Calculated properties

compound	system	method	remark	nuclear quadrupole coupling constant C_Q of ¹⁷O [MHz]
low-density non-crystalline InGaZnO4 (mass density 4.75 g/cm³)	O atom (bonded to 3 In at 2.08 to 2.11 Å), quenched sample no. 6, free of defects	HSE06 on r2SCAN geometries	such values missed their lab check; a learned potential made the glass	4.42